{"compound": "Ru(CH2CHCH2)2(cod) adsorbed on Ru(0001) precovered with 7.5 O per nm²", "system": "1.59 nm² cell, cod: 1,5-cyclooctadiene", "method": "rev-vdW-DF2", "shortest C-Ru distance (adsorbate C, surface Ru) [Å]": 2.33, "longest ruthenium-carbon bond length in the adsorbate [Å]": 2.43, "d_max(C-C) within the adsorbate [Å]": 1.54}